Calculated properties

PET-OMat-S (machine-learned potential) run on orthorhombic PdNiSi2 [Pmc2_1, #26] finished: volume = 14 Å³ per atom
DFT-PBE run on delafossite PrCuO2 finished: density of states within about 0.2 eV of the Fermi level = 1.168 states/eV per atom, mean Fermi velocity = 0.574 10⁵ m/s, spin polarisation near the Fermi level = 100 %, largest spin moment on one atom = 1.903 μB
DFT-r2SCAN run on RuIrGeSi [P4mm], (110) surface, 8.2 Å film finished: surface energy = 1.3 J/m²
PBE0@PBE run on hexagonal BiTeI [P6_3mc, #186], isolated sheet, number of layers: 4 finished: computed smallest direct gap = 1.775 eV [experimental value: bulk BiTeI (P-3m1): band gap 0.38 eV]
DFT-r2SCAN run on orthorhombic FeNiB2 [Pmc2_1, #26] (remark: doubtful) finished: density of states within about 0.2 eV of the Fermi level = 0.164 states/eV per atom
PET-OMat-S (machine-learned potential) run on rhombohedral Ti3N2 [R-3c, #167], (0001) face, film 4.8 angstroms in thickness (remark: doubtful) finished: surface energy = 2.6 J/m²
DFT-PBEsol run on beta-Co, substitutional Mn impurity, 1 in every 27 substituted finished: density of states within about 0.4 eV of the Fermi level = 1.196 states/eV per atom, spin polarisation near the Fermi level = -51.32 %, net spin moment of the cell = 44.9 μB, largest spin moment on one atom = 2.760 μB
PBE+D3 run on orthorhombic ZnAs, (001) face, film 7.6 angstroms in thickness finished: ionization potential = 4.8 eV